Calculated properties

formula	case	theory	remark	log₁₀[r_uptake(H-terminated Si)/r_uptake(SiO2)] at 250 °C	log₁₀[r_uptake(H-terminated Si)/r_uptake(SiO2)] at 400 °C	log₁₀[r_uptake(H-terminated Si)/r_uptake(SiO2)] at 550 °C
H-Si(100) (2×1, singly terminated dimer atoms) relative to a-SiO2 at a surface OH coverage of 4.1 nm⁻²	initial uptake of MoCl5 after the inhibitor trimethoxy(propyl)silane (100 Pa; a layer with a one-molecule gap in each cell wherever it stays), at 10 Pa precursor	transition-state theory on r2SCAN+rVV10 (no better than guessing on published processes)	this method missed its lab check on sticking probabilities; first steps on ideal surfaces, not a film's selectivity; one patch of a glass that a learned potential made; the slab has a lower form; this approach missed its lab check on selectivity; uptake on SiO2 may be too low	-3.8	-2.9	-2.3